Calculated properties

At the PET-OMat-S (machine-learned potential) level, Te-site As (As$_{\mathrm{Te}}$) (site 3 of 3) in Mo$_{2}$SeTe$_{3}$ (space group P3m1) (1 in 12) (remark: doubtful: it includes the strain energy of another functional's geometry) shows a substitution energy of 0.50 eV.
According to SevenNet-0 (machine-learned potential), a neutral Sn-on-Mg antisite defect (Sn$_{\mathrm{Mg}}$) in MgZnSn$_{2}$O$_{6}$ (space group R3) (40-atom cell, from the pure elements) has a formation energy of 4.44 eV.